First-principles data

At the r²SCAN+rVV10 level, YPtZn [No. 62] shows a formation energy of -1.02 eV per atom. At the DFT (r2SCAN) level, Ni3SbH [Pm-3m] shows a formation energy of -0.08 eV per atom.